DFT results

optB88-vdW run on IrPbNaH₆(110) (F4̄3m, #216), film thickness 5.2 Å finished: ionisation energy = 5.0 eV